{"compound": "VCrMn2 intermetallic", "space_group": "P4/mmm", "method": "r²SCAN", "spontaneous magnetization [T]": 0.21, "spin polarisation at the Fermi level [%]": 95}